compound & space group & system & method & remark & result \\
\hline
Zr₄NbC₄ & I4/m, no. 87 & - & HSE12s & - & density of states within about 0.2 eV of the Fermi level 0.426 states/eV per atom \\
RbCo₂Se₂ (101) surface & I4/mmm, no. 139 & film 3.7 angstroms in thickness & DFT (PBEsol) & - & density of states within about 0.2 eV of the Fermi level 1.039 states/eV per atom; spin polarisation near the Fermi level -42.44 %; largest spin moment on one atom 1.079 μB \\
Sc₅In₄Ga (101) surface & P4/mmm, no. 123 & film 9.4 angstroms in thickness & r2SCAN+SOC & doubtful & density of states within about 0.2 eV of the Fermi level 0.834 states/eV per atom \\
Mg3Ga & R-3m & (10-11) surface, 10.4 Å film & DFT (LDA) & doubtful: the cells may differ in a second way, such as a distortion that only some of them made, so their differences needn't come from the stated change & density of states within about 0.2 eV of the Fermi level 0.338 states/eV per atom \\
Mn₄FePtNi₄ (110) surface & P4/m, no. 83 & film 14.1 angstroms in thickness & DFT (PBEsol) & - & density of states within about 0.2 eV of the Fermi level 0.757 states/eV per atom; spin polarisation near the Fermi level -38.98 %; largest spin moment on one atom 3.907 μB \\
Ta₄SnC₂P & P6̄m2, no. 187 & - & WC & - & density of states within about 0.2 eV of the Fermi level 0.389 states/eV per atom \\
CaRuCoAs₂ & I4̄m2, no. 119 & - & DFT (LDA) & - & density of states within about 0.2 eV of the Fermi level 0.453 states/eV per atom \\
Nb2WMoC4 & P3m1 & (11-20) surface, 5.9 Å film & hybrid DFT (HSE06) & - & density of states within about 0.2 eV of the Fermi level 0.412 states/eV per atom \\
Fe₂Pt₂Ni₅ (001) surface & C2/m, no. 12 & film 12.5 angstroms in thickness & r2SCAN+rVV10 & - & density of states within about 0.2 eV of the Fermi level 0.853 states/eV per atom; spin polarisation near the Fermi level -65.83 %; largest spin moment on one atom 3.291 μB \\
Ta₅Ni₈ (101̄1) surface & R3̄m, no. 166 & film 8.1 angstroms in thickness & optB88-vdW & - & density of states within about 0.2 eV of the Fermi level 1.077 states/eV per atom \\
TaV₅C₆ (010) surface & C2/m, no. 12 & film 13.3 angstroms in thickness & HSEsol & - & density of states within about 0.2 eV of the Fermi level 0.312 states/eV per atom \\
LaHg2 & - & (11-20) film, about 8 Å thick & DFT (PBEsol) & - & density of states within about 0.2 eV of the Fermi level 0.996 states/eV per atom \\